Computed values

crystal & functional & remark & result \\
\hline
reaction Hf(N(CH3)2)3Cp(NH)* → Hf(N(CH3)2)2Cp(NH)* + N(CH3)2* on Hf/N-terminated HfN(100) & r²SCAN+rVV10//rev-vdW-DF2 & the same calculation in rev-vdW-DF2 missed its lab check & activation energy from the adsorbed reactant 0.51 eV \\
gas-phase insertion Al(CH3CH(CH3)O)(CH3)2 + SiHCl → Al(CH3CH(CH3)O)(SiHClCH3)(CH3) & collision theory for hard spheres 5 Å across & not checked against measurements; no saddle was found, and the real rate may be far lower; may be far slower at low pressure & log10 of the upper-bound bimolecular rate constant in cm³/(molecule·s) at 100 °C (high-pressure limit) -9.5; log10 of the upper-bound bimolecular rate constant in cm³/(molecule·s) at 200 °C (high-pressure limit) -9.4; log10 of the upper-bound bimolecular rate constant in cm³/(molecule·s) at 300 °C (high-pressure limit) -9.4; log10 of the upper-bound bimolecular rate constant in cm³/(molecule·s) at 400 °C (high-pressure limit) -9.3 \\